* amorphous ternary oxide containing indium and zinc in a mole ratio of 1 to 2, In atom (bonded to 5 O; 3.84 Å from the defect) at an O vacancy (charge 0; the missing O was bonded to 2 In and 3 Zn; nearest metals Zn at 2.0 Å, In at 2.0 Å, Zn at 2.1 Å, In at 2.2 Å and Zn at 2.5 Å): r²SCAN (remark: such values missed their lab check, which had only other elements; a learned potential made the glass; it may ionize in a larger cell) ¹¹⁵In NQCC (C_Q) -144 MHz, EFG tensor asymmetry 0.85
* amorphous multicomponent oxide with In, Ga and Zn cations in a mole ratio of 4:1:1, In atom (bonded to 5 O; 3.89 Å from the defect) at an O vacancy holding one H (charge +1; as H on metal; the missing O was bonded to 3 In and 1 Zn; nearest metals Zn at 1.9 Å, In at 2.1 Å, In at 2.2 Å, In at 2.4 Å and In at 3.6 Å): HSE06 on r2SCAN geometries (remark: such values missed their lab check, which had only other elements; a learned potential made the glass) ¹¹⁵In NQCC (C_Q) -177 MHz
* amorphous ternary oxide containing indium and gallium in a mole ratio of 3 to 1, In atom (bonded to 5 O; 3.87 Å from the defect) at interstitial H (charge -1; as a hydroxyl; nearest metals In at 2.7 Å, In at 2.7 Å, In at 2.7 Å, In at 2.8 Å and In at 2.9 Å): LAK on r2SCAN geometries (remark: such values missed their lab check, which had only other elements; a learned potential made the glass; it may ionize in a larger cell; metals trap two of the electrons, and in HSE06 such forms are almost never as stable as charge +1) ¹¹⁵In NQCC (C_Q) -142 MHz
* a-InGaZnO4 at a low density of 5.53 g/cm³, In atom (with a share of the trapped electrons; neighbours O at 2.10, 2.36, 2.55 and 2.60 Å; nearest metal In at 3.32 Å; 1.81 Å from the defect) at an O vacancy (charge 0; the missing O was bonded to 3 In; nearest metals In at 1.8 Å, In at 2.3 Å, In at 2.3 Å, Ga at 3.6 Å and Zn at 3.6 Å): r²SCAN (remark: such values missed their lab check, which had only other elements; a learned potential made the glass) ¹¹⁵In NQCC (C_Q) -432 MHz, EFG tensor asymmetry 0.40